Computed values

rutile TiO₂, Ni-on-Ti substitution (Ni(Ti)), charge +2, spin 1, about Cs symmetry, nucleus: Ti with 6 O at 1.81 to 2.20 Å, 2.2 Å from the atom with the most spin
functional: DFT-HSE06
remark: not checked against measurements; a lower, rearranged state exists; the ground state is unsure; the sign means little, as η is near 1
⁴⁷Ti quadrupolar coupling constant: -29.6 MHz
EFG asymmetry parameter η: 0.95

the reaction CH3CH(CH3)NCHCH3* → CH3CH(CH3)NCCH3* + H* on Al-terminated NiAl(100)
functional: harmonic transition-state theory on RPBE//rev-vdW-DF2
200 °C forward rate constant, log10(k/s⁻¹): 10.1
300 °C forward rate constant, log10(k/s⁻¹): 10.6
400 °C forward rate constant, log10(k/s⁻¹): 11.1
300 °C reverse rate constant per site at unit coverages, log10(k/s⁻¹): 8.1
reactive sticking coefficient at 300 °C (log10): 0.0

bare, unpassivated (101̄0) GaN, surface N atom (bonded to 3 Ga, and to Si of the adsorbate; level with the adsorbate-free surface's top heavy atom) beside intact adsorbed SiF4, surface coverage 1.01 nm⁻²
functional: r²SCAN+rVV10
remark: partly dissociated, with a bond stretched by over 18%
N-Ga bond length (min): 1.94 angstrom
longest N–Ga bond length: 1.96 angstrom
d(N–Si_ads): 1.73 angstrom

PtAl₂ (#225), fluorite phase, constant 2 GPa hydrostatic tensile prestress, uniaxial tension along [111] with all other stresses relaxed, stress and strain measured from the prestressed state
functional: DFT-r2SCAN
remark: past the first instability in r2SCAN
interatomic distance of the most elongated Pt-Al neighbor pair at 17.5% strain in tension: 2.857 angstrom
interatomic distance of the most elongated Pt-Al neighbor pair at 20% strain in tension: 2.916 angstrom
interatomic distance of the most elongated Pt-Al neighbor pair at 22.5% strain in tension: 2.980 angstrom
interatomic distance of the most elongated Pt-Al neighbor pair at 25% strain in tension: 3.051 angstrom
interatomic distance of the most elongated Pt-Al neighbor pair at 27.5% strain in tension: 3.129 angstrom
interatomic distance of the most elongated Pt-Al neighbor pair at 30% strain in tension: 3.214 angstrom

surface reaction Si₃H₈(ads) → SiH₃SiH₂SiH₂(ads) + H(ads) on Co/Si-terminated CoSi(100) initially covered with CO at 3.4 per nm², periodic surface cell of 1.17 square nanometres
functional: harmonic transition-state theory on RPBE//rev-vdW-DF2
remark: an adsorbate has partly split
300 °C reverse rate constant per site at unit coverages, log10(k/s⁻¹): 8.5

clean Cu(100) single-crystal surface, ordered monolayer of the thiol C11H22S (R-SH → RS* + ½ H2, R = undec-10-enyl), 3.94 × 10¹⁴ molecules/cm², 1 per cell
functional: optB88-vdW on rev-vdW-DF2 geometries
remark: this kind of calculation missed its lab check; without the metal adatoms that real thiolates bind; such changes were mostly too negative; noisy by about 0.05 eV
work function difference (coated minus uncoated): -1.13 eV

SnO₂ (#136), rutile-type, pulled along [001] with all other stress components at zero
functional: DFT-r2SCAN
E_strain at tensile strain ε = 1%: 1.2 meV atom⁻¹
E_strain at tensile strain ε = 2.5%: 7.3 meV atom⁻¹
E_strain at tensile strain ε = 5%: 27.5 meV atom⁻¹
E_strain at tensile strain ε = 7.5%: 58.0 meV atom⁻¹
E_strain at tensile strain ε = 10%: 97.0 meV atom⁻¹
E_strain at tensile strain ε = 12.5%: 142.5 meV atom⁻¹

monoclinic HfO2 (P21/c), Se on O's site, charge +3, spin 1/2, on the O site with 3 Hf at a mean 2.08 Å, about C1 symmetry, nucleus: O with 1 Se at 1.98 Å and 3 Hf at 2.13 to 2.24 Å, 1.98 Å from the atom with the most spin
functional: DFT-HSE06
remark: this charge is never the stable one
PAW-sphere p spin population of the atom: 0.071 electrons

8-formula-unit perovskite SrHfO₃ cell containing 1 Zn in place of Hf and 1 vacant O site, lowest-energy config. found, stress = 0, SG P1, pseudocubic a ≤ b ≤ c
functional: DFT-PBEsol
remark: the same calculation in r2SCAN+rVV10 missed its lab check
soft-mode wavenumber along a: 189 cm⁻¹
soft phonon frequency for polarization along b: 195 cm⁻¹
soft-mode frequency along the c axis: 244 cm⁻¹
proportion of the ionic dielectric response along a arising from the soft phonon: 0.07
soft-mode dielectric strength normalised to the sum over all polar phonons (E ∥ b): 0.11
ratio of the soft-mode dielectric strength to the ionic permittivity along c: 0.10

amorphous SiO₂ with a surface OH density of 4.1 nm⁻², reaction (O)2ZrCl2* + H2O → (O)2ZrCl(OH)* + HCl (co-reactant's ligand exchange; following O-H* + ZrCl4 → O-ZrCl3* + HCl and then O-H* + O-ZrCl3* → (O)2ZrCl2* + HCl; the grafted Zr is bonded to two O and one OH of the surface), computational cell spanning 1.45 nm^2
functional: r²SCAN+rVV10
remark: includes a rearrangement of the surface; one patch of a glass that a learned potential made
zero-point energy correction to the adsorption energy before reaction: 0.09 eV

a free-standing (0001) film of 7 cation layers cut from α (corundum, R-3c) Al2O3, indexed on a 4.8 × 4.8 × 13.0 Å cell, 2×2 cell, bare, doped with 2 N for O and 1 O vacancy per 78 Å² cell, dopants in the second cation layer
functional: r²SCAN+rVV10
remark: not checked against measurements; includes a move of the O vacancy to the surface
dopant solution energy referenced to NH₃ (taken up) and H₂O (released): 3.844 eV per N
ΔE_vac(doped) − ΔE_vac(undoped) with ΔE_vac taken as dopant-side face minus far face: 0.90 eV

IrSi (#62), interstitial Ar diffusion, along the migration path, Ar displaces a host Si atom and occupies its site
functional: RPBE on rescaled r²SCAN geometries
remark: not checked against measurements; the small cell strains the interstitial, raising its energy; the small cell strains the saddle, raising its energy; a lower path may have been missed
3D migration energy barrier Em without zero-point correction: 3.01 eV
3D diffusion barrier with r2SCAN zero-point correction: 3.00 eV

gas-phase proton-transfer ligand exchange between MoOCl₃ and (CH₃)₃CNH₂ forming MoO((CH₃)₃CNH)Cl₂ + HCl
functional: PW6B95-D3(BJ)//ωB97X-D3(BJ)
remark: the same calculation in ωB97M-V missed its lab check on transition metals' reaction enthalpies
heat of reaction ΔH at 298 K: 3.3 kJ mol⁻¹

uncovered (0001) face of ruthenium, band of the torsion of CH3 bonded to C (the lower in wavenumber of 2 such; one mode per cell) at the reacting site after the step SiH3(NiPr2) → SiH3* + NiPr2*, slab model with a cell area of 1.0 nm²
functional: rev-vdW-DF2
remark: such values missed their lab check in r2SCAN+rVV10; the product may have lower forms
vibrational frequency in the harmonic approximation: 307 cm⁻¹

aqueous equilibrium [Cu(CN)2(H2O)2]⁻ + CN⁻ ⇌ [Cu(CN)3]²⁻ + 2 H2O, ligand, in any protonation state: cyanide
functional: ωB97M-V/SMD//B3LYP-D4 with 12 explicit outer waters
remark: this method missed its lab check; the method's mean absolute error on like measurements is 2.5 log units
log K for binding at 25 °C: 4.4
standard reaction free energy ΔG° at 25 °C: -24.9 kJ mol⁻¹

amorphous Ga-Zn oxide (Ga:Zn = 5:1), Ga atom (bonded to 4 O; to 5 O without the defect; 3.90 Å from the defect) at interstitial H (charge -1; as a hydroxyl; nearest metals Zn at 2.2 Å, Ga at 2.6 Å, Ga at 2.7 Å, Ga at 2.8 Å and Ga at 2.9 Å)
functional: LAK on r²SCAN geometries
remark: such values missed their lab check; a learned potential made the glass; metals trap two of the electrons; includes a lasting rearrangement of the glass
gallium-71 quadrupolar coupling C_Q: 14.4 MHz

reaction AlH3(N(CH3)3)* → AlH2(N(CH3)3)* + H* on Al-terminated Al3Ta(110) precovered with 7.2 Br per nm², periodic surface cell of 1.4 square nanometres
functional: harmonic transition-state theory on optB88-vdW//rev-vdW-DF2
remark: the same calculation in rev-vdW-DF2 missed its lab check on clean surfaces' barriers; the surface itself rearranges; the layer has a lower arrangement that the search missed; may include a further rebuilding of the surface; may be too fast, as any rise to the separated fragments isn't counted
200 °C forward rate constant, log10(k/s⁻¹): 0.8
300 °C forward rate constant, log10(k/s⁻¹): 2.6
400 °C forward rate constant, log10(k/s⁻¹): 3.8

thermal ALD of CuAl2 on Al/Cu-terminated θ-CuAl2(101) from Cu(acac)2, then Al(CH3)3, then H2, doses: 10 Pa for 2 s then 100 Pa for 10 s then 100 Pa for 10 s, with 5 s purges, acac: acetylacetonate
functional: a mean-field microkinetic model on rev-vdW-DF2 (worse than guessing on published processes)
remark: this model missed its lab check; growth from the precursor alone may be false; the precursor already loosens a ligand as it lands; the model has no sink for the precursor's carbon, so any that stays limits growth; saturation is unsure, as dense layers rebuild the surface; no growth of CuAl2, with solid C favoured; that may be false, as this functional puts deposition too far uphill; not yet steady
net areal density of Al atoms added per cycle at 200 °C: 0.00 atoms/nm²
net areal density of Cu atoms added per cycle at 200 °C: 0.010 atoms/nm²

InGaZnO4 (R3m) with As on 11.1% of the In sites (1.4×10²¹ cm⁻³), crystal with Ga and Zn in separate layers, periodic array of neutral dopants, at the undoped r2SCAN lattice, site symmetry m, no spin-orbit coupling
functional: DFT-r2SCAN
remark: not checked against measurements; another form is close in energy, and other methods may prefer it; the conduction band edge is ill-defined
E(lowest split CBM level, doped) − E_CBM(undoped): -1.189 eV
unfolded spectral weight of the lowest component of the split conduction band minimum: 30 %
dopant-induced shift of the second-lowest CBM sublevel: 0.437 eV
spectral weight of the second-lowest level formed by splitting of the conduction band edge Ec: 67 %

2H-MoSe₂ (#194), interstitial Au (Auᵢ)
functional: DFT-HSE06
remark: a lower state may be missing; spin-orbit coupling matters here, and is left out; less sure for a partly filled d or f shell; this method missed its lab check
(+/−) thermodynamic transition level above the valence band edge: 1.16 eV
(+/−) thermodynamic transition level below the conduction band edge: 0.25 eV

reaction C2H4* → 2 CH2* on Al-terminated D023-ZrAl3(110)
functional: harmonic transition-state theory on RPBE//rev-vdW-DF2
200 °C forward rate constant, log10(k/s⁻¹): -5.4
300 °C forward rate constant, log10(k/s⁻¹): -2.1
400 °C forward rate constant, log10(k/s⁻¹): 0.2
300 °C reverse rate constant per site at unit coverages, log10(k/s⁻¹): -7.4
reactive sticking coefficient at 300 °C (log10): -14.2

Re (P63/mmc), N trapped at a vacancy
functional: r²SCAN+rVV10 on rescaled r²SCAN geometries
remark: not checked against measurements
log10 of the vacancy-to-host-atom ratio at which half of the nitrogen is trapped at 100 °C: -14.2
log10 of the vacancy-to-host-atom ratio at which half of the nitrogen is trapped at 400 °C: -8.2
log10 of the vacancy-to-host-atom ratio at which half of the nitrogen is trapped at 800 °C: -5.5

AlN:Zr with compensating cation vacancies, layered hexagonal with the layers fixed flat, cation-site fractions 6.25% Zr and 2.08% vacant, lattice-matched in plane to wurtzite (0001), biaxially strained by +2%, one SQS supercell (Al₄₄Zr₃N₄₈)
functional: r²SCAN+rVV10
remark: not checked against measurements
film energy relative to the wurtzite-type film: 199.6 meV per formula unit

HfZrO₄ (#7), Ag-on-Hf substitution (Ag(Hf)), polar orthorhombic phase, Hf and Zr in alternate (001) planes, charge 0, spin 1/2, about C1 symmetry, nucleus: Zr with 7 O at 2.02 to 2.27 Å, 2.1 Å from the atom with the most spin
functional: r²SCAN on HSE06 geometries
remark: hardly checked against measurements for such a metal; the isotropic part is numerically unsure by about 3 MHz; the isotropic part lacks core polarization; in a test radical the isotropic part was over 25% off the all-electron value
⁹¹Zr Fermi contact term A_iso: 11.8 MHz

Ta₄N₃ (#139), interstitial Nb diffusion, ordered-vacancy NaCl-type structure
functional: RPBE on r²SCAN geometries
remark: not checked against measurements
Em in the (001) plane: 1.88 eV
activation energy for migration in three dimensions: 2.47 eV
formation energy of the highest transition state for Nb migration, referenced to bulk Nb: 10.37 eV

amorphous oxide with a metal composition of In:Ga:Zn = 1:1:2, In atom (neighbours O at 2.03, 2.10, 2.11 and 2.17 Å; nearest metal Ga at 2.65 Å; 2.31 Å from the defect) at an O vacancy holding one H (charge 0; as H on metal; the missing O was bonded to 1 In and 2 Zn; nearest metals Zn at 1.7 Å, Zn at 2.0 Å, In at 2.3 Å, Zn at 3.0 Å and Zn at 3.1 Å)
functional: HSE06 on r²SCAN geometries
remark: a learned potential made the glass; this form is never the stable one in HSE06
s contribution to the local spin moment in the PAW sphere: 0.061 electrons
atomic p spin population (PAW sphere): 0.063 electrons
local d spin magnetization in the PAW sphere: 0.020 electrons

bare Pd(111), ordered monolayer of the phosphonic acid C4H11O3P (R-PO(OH)2 → RPO3H* + ½ H2, R = butyl), 5.09 molecules per nm², 1 per cell
functional: r²SCAN+rVV10 on rev-vdW-DF2 geometries
remark: not checked against measurements; r2SCAN+rVV10's magnetism here may be an artefact
grafting energy per molecule from the vapour onto the ungrafted surface (favourable when negative): -1.38 eV
bare-substrate work function: 5.34 eV

wurtzite BeO (#186), B-on-Be substitution complexed with interstitial H (B(Be)–Hᵢ), charge -2, atom: Be with 3 O at 1.56 to 1.71 Å, 1 B at 1.85 Å and 1 Be at 2.09 Å, 1.9 Å from the defect
functional: DFT-r2SCAN
QTAIM atomic charge of Be in the ground state: 1.67 e
defect-induced change in the Bader charge on beryllium: -0.05 e

monoclinic Ga₂O₃, Be-on-Ga substitution complexed with interstitial H (Be(Ga)–Hᵢ), lowest-energy configuration for each charge state
functional: DFT-HSE06
remark: the supercell may bias an open shell's anisotropy; not checked against measurements
thermodynamic transition level ε(+1/0) relative to the valence band maximum at a hydrostatic volumetric strain of -1.5%: 0.543 eV
thermodynamic transition level ε(+1/0) relative to the valence band maximum at a hydrostatic volumetric strain of +1.5%: 0.614 eV
defect level E(+1/0) − Ev, (001) biaxial strain of -2%: 0.380 eV
defect level E(+1/0) − Ev, (001) biaxial strain of +2%: 0.688 eV
(+1/0) charge transition level above the VBM at -1% strain under uniaxial stress along [100]: 0.536 eV
(+1/0) charge transition level above the VBM at +1% strain under uniaxial stress along [100]: 0.622 eV

transition state in the aqueous cleavage of the Si-Si bond of SiH2(SiH3)-SiH3 (a cluster model of silicon) by water, 1 further explicit water, in pure water, direct path with no adduct; at this point: Si-O forms, Si-Si breaks and H transfer
functional: ωB97M-V/SMD//B3LYP-D4
Wiberg bond order between the central Si and the leaving Si: 0.30
intrinsic atomic orbital (IAO) charge on the Si center: 0.70 e
IAO charge q(Si) of the leaving atom: -0.16 e
WBI(Si–O, forming): 0.54

dissociation of adsorbed RuO₃(OH) into adsorbed RuO₄ and H on the Al/Ru-terminated RuAl(110) surface
functional: r²SCAN+rVV10//rev-vdW-DF2
remark: the same calculation in rev-vdW-DF2 missed its lab check; the slab's lower magnetic state isn't used
intrinsic activation energy of the surface step, from the adsorbed reactant: 0.97 eV

Sc-O cleavage reaction in the wet etch of Sc silicate by aqueous HF₂⁻ (model cluster Sc(OH)₂(H₂O)-OSi(OH)₃), 3 additional explicit waters, etchant concentration 1 mol/L, via initial coordination of the entering group to the metal
functional: B3LYP-D4/C-PCM
remark: this method missed its lab check; the metal has fewer neighbors than in many solids, so may react far more easily than its film; the metal may hold too few waters; ωB97M-V's barriers on metals are below measured ones; forms with a further bridge, which can be much lower, were left out
Gibbs energy change at 25 °C on going from the structure at the foot of the ωB97M-V barrier to the one at its top: 42.5 kJ mol⁻¹